Calculated properties

Calculations on an O atom (bonded to 2 In and 1 Ga; 2.99 Å from the defect) at interstitial H (charge +1; as a hydroxyl; nearest metals Zn at 2.5 Å, Ga at 2.6 Å, In at 2.6 Å, Zn at 2.9 Å and In at 3.1 Å) in a-InGaZnO4 cooled at a rate of 270 × 10¹² K/s with r2SCAN (remark: not checked against measurements; a learned potential made the glass; without the cell's charged background, about 0.2 eV higher per unit of positive charge; with the core hole its sign may differ) yield an initial-state O 1s binding-energy shift (relative to its element's mean in the defect-free film) of -0.37 eV and an initial-state O 1s binding-energy shift (relative to the same atom without the defect) of 0.10 eV.